Calculations on theta-Al2Cu [I4/mcm] with DFT (LDA) yield a density of states N(E) averaged over approximately EF ± 0.4 eV of 0.335 states/eV per atom.
Calculations on the point defect Na_Nb in lithium niobite (LiNbO₂) (1 in 8) with r2SCAN+rVV10 yield an energy of substitution of 3.25 eV.
Calculations on the point defect As_S in Zn₄SSe₃ [P4̄3m] (1 in 4) with hybrid DFT (HSE06) (remark: doubtful: it includes the strain energy of another functional's geometry) yield an energy of substitution of 2.76 eV.
With DFT-PBEsol, we obtain for a neutral Cu vacancy in IrCuB [Fdd2] (24-atom cell, from the pure elements) a defect formation enthalpy ΔHf of 0.97 eV.
With optB88-vdW, we obtain for the neutral point defect Va_Sc (next to 3 C) in Ga₂Sc₄CN [P3̄m1] (32-atom cell) a density of states N(E) averaged over approximately EF ± 0.4 eV of 0.616 states/eV per atom.
Calculations on the (10-10) surface of YbZnPb [P63mc] (4.1 Å film) with DFT (LDA) yield an E_vac − EF of 3.83 eV.
Calculations on InScLa₂O₆(010) [P2₁/c] (11.3 Å film) with DFT (LDA) yield an electron affinity χ of 3.15 eV.
With DFT (r2SCAN), we obtain for the point defect N_O (site 5 of 8) in Nb₂AlScO₈ [Cm] (1 in 32) a total spin magnetic moment of the cell of 1 μ_B and a maximum spin magnetic moment on a single atom of 0.638 μ_B.
With rev-vdW-DF2, we obtain for a 2D sheet of Ti₂Te₂P [R3̄m] (2 layers) a density of states N(E) averaged over approximately EF ± 0.2 eV of 0.473 states/eV per atom.
With rev-vdW-DF2, we obtain for Pd₆TiZr [P6₃/mmc] (remark: doubtful: it includes the strain energy of another functional's geometry) a ΔH_mix relative to TiPd₃ (P63/mmc) and ZrPd₃ (P63/mmc) of 9.805 meV/atom.
Calculations on the neutral point defect Va_Pt in Ga₂PtZr [Pnma] (32-atom cell, from the pure elements) with PET-OMAD-S (machine-learned potential) yield a defect formation enthalpy ΔHf of 2.47 eV.
With DFT (r2SCAN), we obtain for Sc substituting for Zr (site 1 of 2) in MgZr6Sn [P-6m2] (1 in 18) a density of states N(E) averaged over approximately EF ± 0.4 eV of 0.889 states/eV per atom.
Calculations on a neutral N-on-C antisite in Sc4CNSe2 [P2/m] (32-atom cell) with hybrid DFT (HSE06) yield a density of states N(E) averaged over approximately EF ± 0.4 eV of 0.265 states/eV per atom.
Calculations on ZnHgMg₂Se₄ [I4̄2m] with SCAN+rVV10 yield an effective mass of electrons of 0.14 m_0.
Calculations on the point defect Sn_In in Ga₄InBAs₆ [P4̄m2] (1 in 4) with hybrid DFT (HSE06) yield an energy of substitution of 1.30 eV.
Calculations on the (010) surface of Zr2AlSi2 [C2/c] (10.4 Å film) with r2SCAN+SOC yield an E_vac − EF of 3.76 eV.